Computed values

At the r²SCAN with semicore states level, a Zn atom (bonded to 4 O at 1.91 to 2.03 Å) in amorphous InGaZnO4 of low density (5.53 g/cm³) (defect-free, quenched sample 2) (remark: such values missed their lab check; a learned potential made the glass) shows a quadrupole coupling C_Q of ⁶⁷Zn of 19.9 MHz.